cubic ScPt<sub>3</sub> (111) contact on tetragonal MnF<sub>2</sub> (101)
functional: r²SCAN+rVV10 with HSE06 band edges
remark: this method failed a lab check: a barrier's change between two metals on one substrate
Schottky barrier to the conduction band: 2.82 eV
Schottky barrier to the valence band: 2.00 eV